YB₃O₆ in P1̄, temperature: 300; PET-MAD, anharmonic (SCPH), at 300 K, on a structure that the potential relaxed and DFT didn't; mean atomic volume at 300 K by SCPH with a machine-learned force field (MLFF) 9.88 Å³/atom